First-principles data

Task: estimate the r2SCAN result for IrRuO4 in Cmmm (1/1 superlattice).
Answer: volume 10.5 Å³/atom

Q: What does r2SCAN+D3(BJ) give for 1T-vanadium diselenide ((0001) in-plane biaxial strain of +1.6%)?
A: The density of states within about 0.2 eV of the Fermi level is 0.556 states/eV per atom, the mean Fermi velocity is 1.812 10⁵ m/s, the spin polarisation near the Fermi level is 82.40 %, the largest spin moment on one atom is 1.337 μB, the energy relative to the unstrained cell is 4.161 meV/atom and the mean in-plane stress, positive in tension is 1.928 GPa.

Q: What does HSE06 give for ScAlN2 in P4/mmm (-2.4% biaxial strain in the (001) plane)?
A: The computed band gap is 1.71 eV.

Q: What does HSE06 give for Ta4W5 in P-3m1 (remark: doubtful: it includes the strain energy of another functional's geometry)?
A: The energy of formation is -0.11 eV/atom.

Task: estimate the HSE06 result for PdNi2ZnCd2 in I4mm.
Answer: density of states within about 0.4 eV of the Fermi level 0.289 states/eV per atom and energy of mixing from PdNi2Zn3 and PdNi2Cd3 in the P4/mmm structure 28.88 meV/atom

Q: What does LDA give for PtPdAl2 in Fm-3m?
A: The lowest optical phonon at the zone centre (negative if imaginary) is 110.9 cm⁻¹.

Task: estimate the PBEsol result for TlAsSe2 in R3m.
Answer: energy of formation -0.22 eV/atom

Task: estimate the PET-OMat-S (machine-learned potential) result for Nb3Ta4Mo in P4/mmm.
Answer: shear modulus (Hill average) 26.88 GPa, Young's modulus (Hill average) 76.94 GPa, elastic constant C11 252.3 GPa, elastic constant C12 158.8 GPa, elastic constant C13 153.7 GPa and elastic constant C33 248.7 GPa